DFT results

DFT-HSE06 run on AgPd₇Al₈ [Cm] (remark: doubtful: it includes the strain energy of another functional's geometry) finished: enthalpy of formation = -0.78 eV/atom
rev-vdW-DF2 run on Ta₂Sn₃S₁₀ [P3̄m1] finished: enthalpy of formation = -0.73 eV/atom